Relaxed structures from a DFT study of In on P's site near the interface of pseudomorphic In0.5Ga0.5As on InP(001)

They can include metastable forms and reference structures, such as a clean host or a free molecule. Learned potentials proposed many of the starting structures, and made any amorphous part.

A periodic cell (As56Ga24In73P39, charge +1, net moment 1 μB), relaxed in r2SCAN:
192
Lattice="11.8138 0 0 0 11.8138 0 0 0 35.5036" pbc="T T T"
As 4.364 1.566 0.782
As 10.27 1.564 0.785
As 1.523 4.332 0.781
As 7.428 4.331 0.79
As 4.362 7.472 0.785
As 10.271 7.473 0.782
As 1.517 10.236 0.793
As 7.429 10.239 0.782
In 5.901 -0.001 2.221
In 11.805 0 2.227
In 5.899 5.907 2.224
In 11.808 5.905 2.22
Ga 2.947 2.951 2.256
Ga 8.854 2.95 2.259
Ga 2.945 8.856 2.26
Ga 8.853 8.859 2.256
As 1.599 1.459 3.696
As 7.505 1.457 3.696
As 4.298 4.446 3.695
As 10.207 4.446 3.695
As 1.597 7.363 3.697
As 7.505 7.365 3.696
As 4.3 10.353 3.694
As 10.204 10.352 3.696
In -0.001 2.956 5.144
In 5.906 2.955 5.143
In 5.906 8.863 5.143
In 11.812 8.862 5.144
Ga 2.953 0.001 5.17
Ga 8.858 0 5.171
Ga 2.952 5.907 5.171
Ga 8.859 5.907 5.17
As 4.319 1.479 6.616
As 10.226 1.478 6.616
As 1.589 4.431 6.617
As 7.496 4.43 6.617
As 4.319 7.385 6.615
As 10.226 7.385 6.616
As 1.589 10.337 6.617
As 7.496 10.337 6.617
In 0.004 0.005 8.087
In 5.912 0.006 8.085
Ga 2.958 2.958 8.068
Ga 8.865 2.956 8.069
In 0.004 5.912 8.086
In 5.911 5.912 8.087
Ga 2.958 8.864 8.069
Ga 8.864 8.864 8.069
As 1.603 1.49 9.537
As 7.51 1.488 9.539
As 4.316 4.427 9.539
As 10.224 4.426 9.537
As 1.603 7.395 9.539
As 7.509 7.395 9.538
As 4.318 10.334 9.536
As 10.223 10.333 9.539
Ga 2.966 0.009 10.983
Ga 8.87 0.006 10.99
In 0.01 2.961 11.007
In 5.916 2.961 11.006
Ga 2.962 5.913 10.99
Ga 8.87 5.913 10.985
In 0.009 8.866 11.006
In 5.917 8.869 11.006
As 4.33 1.468 12.461
As 10.238 1.467 12.46
As 1.599 4.453 12.463
As 7.508 4.453 12.457
As 4.329 7.377 12.46
As 10.235 7.372 12.46
As 1.605 10.363 12.451
As 7.507 10.359 12.463
In 0.022 0.008 13.944
Ga 2.969 2.964 13.888
Ga 8.875 2.964 13.884
In 5.923 5.918 13.945
Ga 2.967 8.877 13.882
Ga 8.875 8.866 13.888
In 5.922 0.011 13.953
In 0.012 5.915 13.954
As 1.622 1.514 15.382
As 7.53 1.521 15.38
As 4.322 4.412 15.378
As 10.223 4.405 15.385
As 1.612 7.441 15.373
As 7.525 7.422 15.384
As 4.32 10.316 15.385
As 10.24 10.308 15.373
Ga 2.977 0.014 16.809
Ga 8.897 0.009 16.784
Ga 2.972 5.939 16.779
Ga 8.871 5.912 16.808
In 0.012 2.952 16.87
In 5.929 2.97 16.871
In 0.014 8.868 16.887
In 5.922 8.868 16.876
As 1.557 4.56 18.249
As 4.394 1.395 18.294
As 10.29 1.378 18.301
As 7.465 4.54 18.31
As 4.378 7.295 18.297
As 10.28 7.288 18.307
As 1.56 10.45 18.3
As 7.493 10.447 18.267
In 2.988 3.021 19.799
In 2.981 8.888 19.849
In 0.035 0.019 19.906
In 5.978 0.025 19.86
In 8.881 2.956 19.853
In 0.002 5.875 19.879
In 5.92 5.926 19.902
In 8.86 8.864 19.85
P 1.498 1.591 21.287
P 1.495 7.374 21.323
P 4.516 10.344 21.295
P 7.411 1.508 21.374
P 4.461 4.426 21.365
P 10.352 4.403 21.378
P 7.38 7.419 21.379
P 10.358 10.324 21.362
In 3.06 0.121 22.678
In 2.949 5.891 22.824
In 8.83 5.877 22.819
In 11.687 8.665 22.781
In 8.869 11.803 22.838
In 0.027 2.948 22.864
In 5.939 2.976 22.859
In 5.905 8.894 22.86
P 10.37 1.437 24.346
P 4.465 1.516 24.307
P 1.483 4.436 24.338
P 7.389 4.438 24.349
P 4.391 7.407 24.328
P 7.389 10.348 24.338
In 1.503 10.41 24.258
P 10.268 7.311 24.363
In 5.891 0.008 25.79
In 2.96 2.945 25.796
In 8.851 2.933 25.836
In 5.891 5.902 25.835
In 11.787 5.862 25.82
In 8.83 8.85 25.82
In 11.682 0.062 26.086
In 3.001 8.665 26.074
P 7.359 1.459 27.302
P 4.412 4.423 27.302
P 10.316 4.41 27.316
P 7.358 7.381 27.308
P 4.423 10.354 27.314
P 1.491 1.521 27.355
P 1.398 7.284 27.403
P 10.245 10.291 27.396
In 2.94 -0.001 28.827
In 5.894 2.949 28.788
In 11.786 2.972 28.836
In 8.835 5.896 28.796
In 5.899 8.847 28.814
In 8.787 0.004 28.852
In 2.95 5.84 28.856
In 11.778 8.844 28.853
P 4.418 1.486 30.275
P 10.308 1.476 30.277
P 1.46 4.4 30.324
P 7.37 4.413 30.266
P 4.406 7.382 30.272
P 10.293 7.367 30.292
P 1.466 10.322 30.278
P 7.345 10.317 30.309
In 5.895 5.897 31.738
In 11.794 11.807 31.742
In 5.875 0.002 31.762
In 2.945 2.929 31.804
In 8.84 2.951 31.782
In 11.789 5.904 31.763
In 8.837 8.846 31.797
In 2.938 8.852 31.785
P 1.453 1.435 33.238
P 7.363 1.45 33.232
P 4.425 4.448 33.23
P 10.322 4.443 33.238
P 7.356 7.347 33.237
P 1.457 7.358 33.234
P 4.411 10.352 33.238
P 10.325 10.354 33.228
In 11.801 2.946 34.69
In 5.897 2.952 34.691
In 2.943 5.902 34.742
In 8.845 5.9 34.748
In 5.891 8.856 34.691
In 11.8 8.86 34.69
In 8.848 11.811 34.742
In 2.935 11.803 34.754

A periodic cell (As56Ga24In73P39, charge +3, net moment 1 μB), relaxed in r2SCAN:
192
Lattice="11.8138 0 0 0 11.8138 0 0 0 35.5036" pbc="T T T"
As 4.366 1.579 0.778
As 10.274 1.578 0.78
As 1.526 4.341 0.779
As 7.432 4.342 0.784
As 4.367 7.485 0.781
As 10.273 7.485 0.778
As 1.524 10.249 0.786
As 7.433 10.248 0.779
In 5.9 0.007 2.212
In 11.805 0.009 2.218
In 5.899 5.914 2.216
In 11.807 5.913 2.213
Ga 2.947 2.959 2.254
Ga 8.854 2.959 2.256
Ga 2.947 8.866 2.257
Ga 8.854 8.866 2.254
As 1.599 1.462 3.691
As 7.505 1.46 3.689
As 4.299 4.455 3.689
As 10.207 4.455 3.689
As 1.598 7.366 3.69
As 7.505 7.368 3.69
As 4.3 10.362 3.689
As 10.205 10.361 3.69
In 5.903 2.958 5.137
In 11.809 2.959 5.137
In 5.902 8.865 5.137
In 11.809 8.865 5.137
Ga 2.95 0.004 5.173
Ga 8.855 0.004 5.173
Ga 2.949 5.91 5.173
Ga 8.856 5.911 5.173
As 4.317 1.483 6.611
As 10.224 1.483 6.611
As 1.587 4.427 6.612
As 7.494 4.427 6.611
As 4.317 7.39 6.611
As 10.224 7.39 6.611
As 1.587 10.334 6.611
As 7.494 10.334 6.612
In 5.906 0.002 8.084
In 11.813 0.002 8.085
Ga 2.953 2.955 8.076
Ga 8.86 2.954 8.076
In 5.905 5.909 8.085
In 11.812 5.908 8.085
Ga 2.952 8.862 8.076
Ga 8.859 8.861 8.076
As 1.599 1.479 9.535
As 7.506 1.478 9.536
As 4.312 4.425 9.536
As 10.22 4.425 9.536
As 1.599 7.385 9.535
As 7.505 7.386 9.536
As 4.313 10.332 9.535
As 10.219 10.332 9.536
Ga 2.958 0 10.996
In 0.002 2.952 11.008
In 5.909 2.952 11.007
Ga 2.955 5.905 10.998
Ga 8.863 5.905 10.997
In 0 8.857 11.007
In 5.909 8.86 11.008
Ga 8.863 11.812 10.999
As 4.325 1.46 12.461
As 10.231 1.46 12.461
As 1.593 4.438 12.461
As 7.501 4.438 12.459
As 4.323 7.367 12.46
As 10.23 7.365 12.461
As 1.596 10.344 12.455
As 7.5 10.345 12.461
Ga 2.96 2.951 13.895
Ga 8.865 2.95 13.895
In 5.913 5.902 13.949
Ga 2.958 8.857 13.893
Ga 8.865 8.855 13.896
In 0.009 11.806 13.947
In 0.004 5.901 13.954
In 5.915 11.811 13.953
As 1.613 1.496 15.379
As 7.518 1.502 15.385
As 4.315 4.394 15.382
As 10.216 4.392 15.386
As 1.608 7.41 15.381
As 7.517 7.404 15.383
As 4.312 10.302 15.382
As 10.225 10.297 15.379
Ga 2.965 5.907 16.797
Ga 8.862 5.896 16.811
Ga 2.967 11.811 16.806
Ga 8.881 11.81 16.797
In 0.001 2.932 16.866
In 5.918 2.952 16.878
In 0.003 8.848 16.878
In 5.908 8.847 16.869
As 4.379 1.372 18.3
As 10.279 1.368 18.304
As 1.551 4.514 18.268
As 7.457 4.522 18.31
As 4.375 7.273 18.298
As 10.276 7.271 18.301
As 1.549 10.431 18.29
As 7.467 10.425 18.272
In 2.978 2.975 19.828
In 8.843 8.838 19.836
In 2.958 8.857 19.829
In 5.962 0.011 19.869
In 8.869 2.943 19.858
In 5.912 5.902 19.905
In 11.802 5.85 19.87
In 0.016 11.8 19.89
P 1.468 1.524 21.336
P 1.492 7.346 21.308
P 4.497 10.292 21.309
P 10.329 10.315 21.343
P 7.396 1.493 21.377
P 4.448 4.403 21.37
P 10.348 4.387 21.377
P 7.379 7.396 21.372
In 3.157 0.152 22.652
In 11.669 8.651 22.712
In 2.941 5.875 22.822
In 8.84 5.872 22.819
In 8.862 11.799 22.839
In 0.015 2.953 22.88
In 5.936 2.968 22.861
In 5.937 8.873 22.866
P 4.461 1.506 24.347
P 10.346 1.455 24.343
P 1.482 4.435 24.34
P 7.389 4.434 24.343
P 4.419 7.381 24.308
P 7.394 10.345 24.34
In 1.433 10.401 24.281
P 10.284 7.328 24.352
In 5.929 0.011 25.81
In 2.953 2.968 25.82
In 8.852 2.958 25.85
In 5.917 5.896 25.846
In 11.799 5.879 25.813
In 8.845 8.859 25.821
In 11.665 0.15 26.102
In 3.157 8.644 26.096
P 7.372 1.482 27.311
P 4.42 4.438 27.304
P 10.329 4.436 27.313
P 1.42 7.352 27.346
P 7.372 7.394 27.305
P 4.454 10.386 27.339
P 1.5 1.547 27.378
P 10.27 10.312 27.375
In 2.939 0.016 28.85
In 8.808 0.023 28.85
In 5.899 2.965 28.8
In 2.958 5.879 28.838
In 8.846 5.913 28.802
In 5.928 8.854 28.834
In 11.796 8.873 28.849
In 11.787 3.004 28.851
P 4.425 1.503 30.279
P 10.318 1.495 30.278
P 1.471 4.44 30.31
P 7.38 4.429 30.265
P 4.413 7.4 30.27
P 10.311 7.39 30.28
P 1.474 10.336 30.288
P 7.367 10.338 30.307
In 11.8 0.012 31.747
In 5.902 5.911 31.738
In 5.885 0.017 31.762
In 2.951 2.957 31.798
In 8.845 2.966 31.785
In 11.795 5.928 31.762
In 2.948 8.865 31.792
In 8.853 8.861 31.797
P 1.46 1.459 33.23
P 7.37 1.464 33.232
P 4.431 4.465 33.229
P 10.33 4.46 33.231
P 1.464 7.372 33.236
P 7.365 7.363 33.229
P 4.422 10.367 33.235
P 10.334 10.37 33.229
In 2.94 0.006 34.745
In 8.851 0.009 34.74
In 5.9 2.964 34.686
In 11.804 2.962 34.684
In 2.946 5.914 34.741
In 8.849 5.913 34.742
In 5.899 8.867 34.685
In 11.805 8.873 34.688

A periodic cell (As56Ga24In73P39, charge +1, net moment 3 μB), relaxed in r2SCAN:
192
Lattice="11.8138 0 0 0 11.8138 0 0 0 35.5036" pbc="T T T"
As 4.374 1.569 0.782
As 10.281 1.569 0.782
As 1.533 4.335 0.781
As 7.439 4.335 0.786
As 4.375 7.476 0.783
As 10.282 7.476 0.781
As 1.532 10.242 0.791
As 7.44 10.242 0.781
In 11.812 0.001 2.223
In 0.001 5.906 2.219
In 5.907 5.907 2.222
In 5.907 11.812 2.219
Ga 2.953 2.952 2.254
Ga 8.861 2.951 2.256
Ga 2.955 8.857 2.258
Ga 8.861 8.859 2.254
As 1.603 1.46 3.696
As 7.509 1.458 3.695
As 4.303 4.447 3.695
As 10.212 4.447 3.695
As 1.603 7.365 3.696
As 7.51 7.367 3.695
As 4.305 10.354 3.695
As 10.21 10.354 3.695
In 0.001 2.955 5.143
In 5.907 2.954 5.142
In 0.001 8.861 5.143
In 5.908 8.861 5.143
Ga 2.954 0 5.17
Ga 8.86 0 5.17
Ga 2.954 5.907 5.17
Ga 8.861 5.907 5.17
As 4.319 1.479 6.617
As 10.225 1.479 6.617
As 1.589 4.431 6.618
As 7.496 4.431 6.617
As 4.318 7.386 6.617
As 10.225 7.386 6.617
As 1.589 10.338 6.617
As 7.495 10.337 6.618
In 0.001 0.003 8.087
In 5.907 0.003 8.087
Ga 2.954 2.956 8.069
Ga 8.861 2.955 8.069
In 0 5.909 8.087
In 5.908 5.91 8.087
Ga 2.954 8.862 8.07
Ga 8.861 8.862 8.069
As 1.597 1.488 9.54
As 7.504 1.486 9.54
As 4.31 4.426 9.54
As 10.217 4.425 9.54
As 1.597 7.393 9.54
As 7.504 7.394 9.541
As 4.311 10.333 9.54
As 10.217 10.333 9.54
Ga 2.956 0.006 10.989
Ga 8.861 0.003 10.99
In 0.001 2.957 11.008
In 5.907 2.956 11.007
Ga 2.954 5.91 10.99
Ga 8.861 5.91 10.989
In 5.908 8.865 11.008
In 11.812 8.862 11.006
As 4.319 1.465 12.465
As 10.226 1.465 12.464
As 1.59 4.449 12.465
As 7.496 4.448 12.461
As 4.319 7.372 12.464
As 10.225 7.37 12.465
As 1.59 10.356 12.457
As 7.497 10.356 12.465
In 0.003 0.001 13.948
Ga 2.955 2.959 13.892
Ga 8.861 2.959 13.889
In 5.91 5.91 13.95
Ga 2.952 8.867 13.885
Ga 8.861 8.863 13.891
In 5.91 0.006 13.954
In 0.001 5.911 13.955
As 1.605 1.509 15.384
As 7.512 1.516 15.386
As 4.308 4.403 15.386
As 10.209 4.402 15.387
As 1.602 7.426 15.383
As 7.51 7.417 15.387
As 4.301 10.31 15.383
As 10.216 10.307 15.384
Ga 2.956 0.006 16.808
Ga 8.87 0.008 16.797
Ga 2.959 5.921 16.796
Ga 8.858 5.908 16.81
In 11.807 2.946 16.871
In 5.911 2.961 16.882
In 5.895 8.857 16.87
In 11.812 8.862 16.883
As 4.367 1.382 18.303
As 10.269 1.379 18.307
As 1.539 4.537 18.271
As 7.449 4.535 18.312
As 4.365 7.283 18.307
As 10.27 7.284 18.305
As 1.543 10.441 18.302
As 7.449 10.439 18.271
In 2.965 2.992 19.825
In 2.95 8.866 19.848
In 8.827 8.853 19.831
In 0.003 0 19.899
In 5.939 0.014 19.879
In 8.861 2.956 19.861
In 5.907 5.911 19.913
In 11.804 5.879 19.886
P 1.456 1.55 21.329
P 1.481 7.371 21.339
P 4.48 10.303 21.332
P 10.301 10.329 21.334
P 7.378 1.504 21.373
P 4.436 4.411 21.372
P 10.341 4.407 21.374
P 7.374 7.409 21.374
In 3.102 0.155 22.669
In 11.657 8.712 22.733
In 8.842 -0.001 22.841
In 2.95 5.894 22.842
In 8.837 5.887 22.828
In 0 2.968 22.883
In 5.921 2.971 22.869
In 5.917 8.863 22.884
P 10.293 1.504 24.331
P 1.481 4.438 24.345
P 7.386 4.436 24.342
P 4.46 7.338 24.333
In 1.491 10.347 24.348
P 7.388 10.345 24.346
P 4.451 1.497 24.352
P 10.292 7.337 24.358
In 2.947 2.959 25.829
In 8.836 2.971 25.849
In 11.812 5.893 25.831
In 8.844 8.859 25.831
In 5.912 11.809 25.829
In 5.925 5.881 25.851
In 11.66 0.141 25.983
In 3.098 8.705 25.99
P 7.375 1.472 27.313
P 4.428 4.421 27.314
P 10.336 4.429 27.315
P 7.382 7.379 27.316
P 1.483 1.512 27.351
P 1.46 7.336 27.355
P 4.471 10.345 27.354
P 10.293 10.32 27.354
In 8.824 0.005 28.835
In 5.902 2.947 28.803
In 11.803 2.979 28.833
In 2.961 5.868 28.837
In 8.86 5.904 28.805
In 5.936 8.847 28.835
In 0 8.858 28.817
In 2.948 11.807 28.817
P 4.422 1.481 30.275
P 10.326 1.483 30.275
P 1.48 4.416 30.31
P 7.387 4.417 30.268
P 4.425 7.384 30.276
P 10.328 7.386 30.276
P 1.48 10.324 30.278
P 7.387 10.325 30.31
In 5.909 5.898 31.739
In 11.809 11.812 31.739
In 5.894 0.001 31.753
In 2.957 2.938 31.795
In 8.855 2.952 31.78
In 11.808 5.912 31.752
In 2.954 8.853 31.781
In 8.869 8.851 31.795
P 1.467 1.443 33.234
P 7.376 1.452 33.23
P 4.438 4.449 33.23
P 10.338 4.45 33.23
P 1.472 7.361 33.234
P 7.376 7.353 33.231
P 4.429 10.354 33.234
P 10.347 10.359 33.233
In 8.86 -0.001 34.739
In -0.001 2.952 34.685
In 5.909 2.953 34.689
In 2.956 5.904 34.74
In 8.859 5.903 34.743
In 0.004 8.862 34.691
In 5.908 8.857 34.685
In 2.95 11.808 34.746

A periodic cell (As56Ga24In73P39, net moment 2 μB), relaxed in r2SCAN:
192
Lattice="11.8138 0 0 0 11.8138 0 0 0 35.5036" pbc="T T T"
As 4.368 1.566 0.779
As 10.274 1.566 0.779
As 1.527 4.332 0.777
As 7.433 4.331 0.785
As 4.368 7.472 0.78
As 10.275 7.473 0.78
As 1.524 10.236 0.79
As 7.434 10.239 0.777
In 11.807 -0.001 2.219
In 5.902 5.906 2.217
In 11.811 5.904 2.214
Ga 8.856 8.858 2.25
In 5.904 11.811 2.215
Ga 8.857 2.95 2.253
Ga 2.95 2.951 2.25
Ga 2.95 8.855 2.255
As 1.6 1.458 3.693
As 7.506 1.456 3.693
As 4.301 4.446 3.693
As 10.209 4.445 3.693
As 1.599 7.362 3.694
As 7.506 7.364 3.693
As 4.302 10.352 3.693
As 10.207 10.352 3.694
In 0 2.954 5.142
In 5.906 2.954 5.14
In -0.001 8.86 5.141
In 5.906 8.861 5.142
Ga 2.953 0 5.168
Ga 8.859 -0.001 5.169
Ga 2.952 5.906 5.169
Ga 8.86 5.907 5.168
As 4.319 1.478 6.616
As 10.225 1.477 6.616
As 1.588 4.43 6.617
As 7.495 4.43 6.616
As 4.318 7.385 6.616
As 10.225 7.385 6.616
As 1.588 10.337 6.616
As 7.495 10.337 6.617
In 0.002 0.003 8.09
In 5.91 0.004 8.088
Ga 2.956 2.957 8.07
Ga 8.863 2.955 8.071
In 0.003 5.91 8.089
In 5.909 5.91 8.09
Ga 2.956 8.863 8.071
Ga 8.862 8.863 8.071
As 1.6 1.49 9.539
As 7.507 1.488 9.541
As 4.312 4.425 9.541
As 10.221 4.425 9.54
As 1.599 7.395 9.541
As 7.506 7.395 9.54
As 4.315 10.333 9.538
As 10.219 10.332 9.541
Ga 2.962 0.008 10.989
Ga 8.865 0.005 10.995
In 0.006 2.96 11.014
In 5.911 2.958 11.014
Ga 2.958 5.912 10.995
Ga 8.866 5.912 10.992
In 0.003 8.864 11.014
In 5.913 8.867 11.014
As 4.325 1.466 12.467
As 10.232 1.466 12.464
As 1.594 4.453 12.468
As 7.502 4.453 12.461
As 4.323 7.374 12.464
As 10.23 7.37 12.466
As 1.597 10.363 12.454
As 7.502 10.359 12.468
Ga 2.962 2.962 13.9
Ga 8.868 2.963 13.893
Ga 2.959 8.875 13.89
Ga 8.868 8.866 13.899
In 0.015 0.007 13.955
In 5.915 0.008 13.966
In 0.006 5.914 13.966
In 5.917 5.916 13.958
As 1.612 1.515 15.39
As 7.523 1.521 15.387
As 4.315 4.41 15.387
As 10.216 4.401 15.391
As 1.606 7.439 15.381
As 7.515 7.424 15.391
As 4.307 10.313 15.389
As 10.233 10.307 15.381
Ga 2.963 0.009 16.823
Ga 8.889 0.009 16.798
Ga 2.964 5.935 16.799
Ga 8.866 5.913 16.818
In 0.005 2.953 16.89
In 5.919 2.965 16.888
In 0.01 8.871 16.902
In 5.906 8.866 16.889
As 4.378 1.391 18.303
As 10.289 1.37 18.313
As 7.457 4.541 18.312
As 1.548 4.559 18.267
As 4.359 7.301 18.313
As 10.276 7.289 18.309
As 1.552 10.449 18.318
As 7.472 10.449 18.267
In 2.963 3.002 19.825
In 8.848 8.87 19.848
In 0.025 0.009 19.942
In 5.953 0.014 19.878
In 8.876 2.955 19.858
In 0.007 5.898 19.901
In 5.908 5.923 19.91
In 2.963 8.886 19.891
P 1.503 1.563 21.328
P 4.498 10.348 21.33
P 7.392 1.511 21.364
P 4.445 4.422 21.363
P 10.351 4.408 21.369
P 1.464 7.397 21.366
P 7.378 7.416 21.369
P 10.33 10.309 21.363
In 3.067 0.117 22.78
In 2.947 5.902 22.83
In 8.828 5.875 22.817
In 8.854 11.809 22.83
In 0.019 2.955 22.866
In 5.94 2.989 22.861
In 11.671 8.722 22.869
In 5.908 8.88 22.866
P 4.498 1.543 24.334
P 10.302 1.499 24.325
P 1.483 4.438 24.342
P 7.392 4.441 24.344
P 4.454 7.347 24.325
P 7.389 10.346 24.341
In 1.509 10.372 24.311
P 10.245 7.29 24.372
In 5.902 0.006 25.809
In 2.958 2.949 25.809
In 8.837 2.961 25.838
In 5.913 5.885 25.839
In 11.801 5.879 25.828
In 8.832 8.848 25.828
In 11.653 0.085 25.96
In 3.04 8.701 25.96
P 1.473 1.497 27.325
P 7.373 1.466 27.314
P 4.42 4.422 27.313
P 10.33 4.415 27.321
P 7.366 7.375 27.321
P 4.452 10.336 27.326
P 1.449 7.313 27.367
P 10.267 10.311 27.367
In 5.897 2.944 28.788
In 11.806 2.96 28.816
In 2.949 5.858 28.836
In 8.852 5.899 28.795
In 5.913 8.852 28.817
In 11.803 8.851 28.804
In 2.942 11.803 28.789
In 8.81 11.81 28.836
P 4.414 1.476 30.266
P 10.321 1.476 30.274
P 1.471 4.401 30.312
P 7.38 4.413 30.266
P 4.415 7.381 30.274
P 10.319 7.381 30.276
P 1.475 10.322 30.267
P 7.367 10.318 30.313
In 5.881 -0.001 31.745
In 5.902 5.898 31.729
In 11.8 5.905 31.743
In 11.805 11.805 31.728
In 2.951 2.929 31.787
In 8.851 2.949 31.77
In 8.858 8.847 31.785
In 2.944 8.853 31.77
P 1.461 1.436 33.234
P 7.369 1.449 33.226
P 4.432 4.446 33.226
P 10.331 4.446 33.23
P 7.369 7.348 33.23
P 1.464 7.357 33.229
P 4.418 10.352 33.233
P 10.34 10.354 33.229
In 11.807 2.947 34.678
In 5.903 2.95 34.682
In 2.949 5.901 34.73
In 8.852 5.899 34.737
In 5.899 8.854 34.678
In 11.81 8.857 34.683
In 2.942 11.803 34.743
In 8.854 11.81 34.73

A periodic cell (As56Ga24In73P39, charge +2, net moment 2 μB), relaxed in r2SCAN:
192
Lattice="11.8138 0 0 0 11.8138 0 0 0 35.5036" pbc="T T T"
As 4.372 1.57 0.78
As 10.279 1.571 0.781
As 1.532 4.334 0.779
As 7.439 4.334 0.785
As 4.373 7.477 0.781
As 10.28 7.477 0.779
As 1.532 10.242 0.788
As 7.439 10.241 0.779
In 5.907 -0.001 2.215
In 11.812 0.001 2.218
In 0 5.907 2.215
In 5.905 5.907 2.218
Ga 2.952 2.953 2.254
Ga 8.861 2.952 2.256
Ga 2.954 8.858 2.257
Ga 8.86 8.86 2.253
As 1.602 1.458 3.693
As 7.509 1.456 3.692
As 4.303 4.449 3.692
As 10.211 4.45 3.692
As 1.602 7.363 3.692
As 7.509 7.365 3.692
As 4.305 10.356 3.693
As 10.209 10.356 3.692
In 0 2.954 5.139
In 5.907 2.954 5.138
In 0 8.861 5.138
In 5.907 8.861 5.139
Ga 2.953 0 5.171
Ga 8.86 0 5.171
Ga 2.953 5.907 5.171
Ga 8.86 5.907 5.17
As 4.318 1.481 6.614
As 10.225 1.48 6.614
As 1.588 4.428 6.615
As 7.495 4.428 6.614
As 4.318 7.388 6.614
As 10.225 7.388 6.614
As 1.588 10.335 6.614
As 7.495 10.335 6.615
In 0 0.002 8.085
In 5.907 0.002 8.085
Ga 2.954 2.955 8.072
Ga 8.86 2.955 8.072
In 0 5.908 8.085
In 5.907 5.908 8.084
Ga 2.953 8.862 8.073
Ga 8.86 8.861 8.072
As 1.597 1.484 9.537
As 7.504 1.483 9.538
As 4.31 4.427 9.538
As 10.217 4.426 9.538
As 1.597 7.39 9.538
As 7.503 7.391 9.538
As 4.311 10.334 9.538
As 10.217 10.334 9.538
Ga 2.955 0.004 10.993
Ga 8.861 0.002 10.995
In 0.001 2.956 11.008
In 5.907 2.955 11.006
Ga 2.954 5.909 10.995
Ga 8.861 5.909 10.993
In 5.907 8.863 11.007
In 11.812 8.86 11.006
As 4.319 1.466 12.464
As 10.226 1.466 12.463
As 1.589 4.446 12.463
As 7.496 4.446 12.46
As 4.319 7.373 12.462
As 10.225 7.371 12.463
As 1.589 10.353 12.457
As 7.496 10.353 12.463
In 0.003 0.001 13.95
Ga 2.955 2.958 13.896
Ga 8.86 2.958 13.893
Ga 2.952 8.866 13.89
Ga 8.86 8.862 13.896
In 5.909 0.004 13.955
In 0 5.909 13.955
In 5.909 5.909 13.951
As 1.605 1.507 15.383
As 7.511 1.514 15.386
As 4.308 4.403 15.386
As 10.209 4.402 15.386
As 1.601 7.423 15.382
As 7.51 7.414 15.387
As 4.302 10.31 15.382
As 10.216 10.307 15.383
Ga 2.958 0.006 16.811
Ga 8.869 0.007 16.801
Ga 2.957 5.92 16.8
Ga 8.857 5.906 16.815
In 11.807 2.946 16.872
In 5.912 2.961 16.884
In 5.896 8.856 16.871
In 11.812 8.86 16.883
As 4.369 1.383 18.303
As 10.269 1.379 18.305
As 1.539 4.535 18.272
As 7.449 4.532 18.313
As 4.367 7.282 18.305
As 10.269 7.283 18.304
As 1.543 10.44 18.298
As 7.448 10.438 18.272
In 2.965 2.99 19.829
In 8.825 8.849 19.834
In 2.95 8.865 19.846
In 5.939 0.014 19.883
In 8.86 2.953 19.866
In 5.905 5.908 19.916
In 11.8 5.875 19.887
In 0.003 11.811 19.898
P 1.455 1.547 21.327
P 1.483 7.368 21.333
P 4.479 10.3 21.331
P 10.302 10.327 21.331
P 7.379 1.502 21.375
P 4.437 4.41 21.374
P 10.34 4.404 21.375
P 7.373 7.406 21.375
In 3.106 0.158 22.667
In 11.657 8.705 22.727
In 2.947 5.892 22.841
In 8.837 5.886 22.83
In 8.845 11.808 22.84
In 0.004 2.968 22.883
In 5.922 2.97 22.872
In 5.92 8.865 22.884
P 10.31 1.489 24.33
P 1.482 4.438 24.344
P 7.387 4.436 24.343
P 4.445 7.353 24.331
In 1.488 10.347 24.336
P 7.389 10.344 24.344
P 4.452 1.497 24.351
P 10.293 7.337 24.356
In 2.952 2.964 25.826
In 11.812 5.892 25.828
In 8.845 8.858 25.828
In 5.916 11.811 25.826
In 8.842 2.968 25.852
In 5.922 5.888 25.853
In 11.659 0.151 26.021
In 3.103 8.703 26.023
P 7.377 1.473 27.311
P 4.429 4.424 27.311
P 10.337 4.431 27.313
P 7.383 7.382 27.313
P 1.493 1.518 27.356
P 1.454 7.335 27.358
P 10.293 10.316 27.356
P 4.474 10.353 27.356
In 8.824 0.01 28.838
In 5.905 2.951 28.803
In 11.801 2.986 28.838
In 2.965 5.869 28.84
In 8.859 5.905 28.805
In 5.939 8.846 28.838
In -0.001 8.858 28.827
In 2.951 11.81 28.828
P 4.427 1.487 30.276
P 10.327 1.485 30.275
P 1.482 4.419 30.309
P 7.388 4.419 30.266
P 4.426 7.387 30.275
P 10.326 7.386 30.278
P 1.481 10.326 30.28
P 7.388 10.327 30.308
In 11.81 0.001 31.741
In 5.91 5.9 31.74
In 5.896 0.004 31.754
In 2.959 2.941 31.797
In 8.855 2.956 31.782
In 11.807 5.914 31.754
In 2.955 8.855 31.784
In 8.868 8.853 31.797
P 1.468 1.446 33.233
P 7.377 1.454 33.23
P 4.439 4.452 33.23
P 10.338 4.452 33.23
P 1.472 7.362 33.233
P 7.376 7.354 33.23
P 4.431 10.357 33.232
P 10.346 10.362 33.233
In 8.859 0 34.739
In 5.908 2.953 34.688
In 11.812 2.952 34.684
In 2.954 5.905 34.739
In 8.858 5.903 34.742
In 0.003 8.862 34.688
In 5.906 8.857 34.684
In 2.95 11.809 34.744
